Calculated properties

formula  symmetry  method  result
potassium lanthanum magnesium bromide KLaMgBr$_6$  #163  r²SCAN+rVV10  absolute value of the nuclear quadrupole coupling constant of lanthanum 19.4 MHz; highest nuclear quadrupole resonance frequency of lanthanum 4.15 MHz; EFG V$_{zz}$ (Mg) -0.129 ×10²¹ V/m²; asymmetry parameter of the electric field gradient at Mg 0.00; absolute value of the nuclear quadrupole coupling constant of magnesium 0.620 MHz; highest nuclear quadrupole resonance frequency of magnesium 0.186 MHz
cesium zinc fluoride Cs$_2$ZnF$_4$  #139  r²SCAN  absolute value of the nuclear quadrupole coupling constant of zinc 16.6 MHz; highest nuclear quadrupole resonance frequency of zinc 4.99 MHz